Simulation summary

double perovskite Cs2NaSbCl6 [Fm-3m], neutral V(Cl), simulation box of 40 atoms by hybrid DFT (HSE06) => average outward displacement of the defect's nearest neighbors -0.152 angstrom, displacement d_max of the most displaced host atom 0.409 angstrom
Au3Ag7Al [P3], neutral Ag vacancy (next to 9 Ag and 3 Au), 33-atom cell by DFT (r2SCAN) => average outward displacement of the defect's nearest neighbors -0.048 angstrom, displacement d_max of the most displaced host atom 0.069 angstrom
rhombohedral Ba8AuAg3 [R-3m], neutral V(Ba) (next to 2 Ag and 1 Au), simulation box of 24 atoms by DFT (r2SCAN) => average outward displacement of the defect's nearest neighbors -0.114 angstrom, displacement d_max of the most displaced host atom 0.242 angstrom
rhombohedral Cd7Se6Te [R3m], neutral V(Se) (site 6 of 6), simulation box of 42 atoms by DFT (r2SCAN) => average outward displacement of the defect's nearest neighbors -0.113 angstrom, displacement d_max of the most displaced host atom 0.916 angstrom